Computed values

When tetragonal CaNi2As2 (I4/mmm, No. 139) is calculated with DFT-r2SCAN, the atomic volume is 16.4 Å³/atom.
We ran AM05 on SnAl2HfO6 (P4/mmm) (at 6 GPa) and found that its atomic volume is 9.7 Å³/atom.
When orthorhombic VFeP (Pnma, No. 62) is calculated with DFT-PBE, the highest spin magnetic moment among all atomic sites is 0.000 μB.
We ran DFT-PBEsol on tetragonal Ti2HfC3 (I4/mmm, No. 139) and found that its crystal density is 7.978 g cm⁻³, its average nearest-neighbor distance is 2.138 Å, its unit cell dimension a is 3.129 Å, its c-axis length is 13.19 Å and its average nearest-neighbor distance at the 6-coordinate Hf site is 2.227 Å.